First-principles data

- rutile SnO2 (P42/mnm), Zn on Sn's site next to a vacancy of O, charge +1, spin 1/2, about Cs symmetry, nucleus: Sn with 6 O at 2.01 to 2.08 Å, 4.72 Å from the atom with the most spin: r2SCAN on HSE06 geometries (remark: the isotropic part lacks core polarization) isotropic ¹¹⁹Sn hyperfine coupling constant A_iso 18.9 MHz, axial component b of the tin-119 hyperfine tensor (A∥ = A_iso + 2b) 0.37 MHz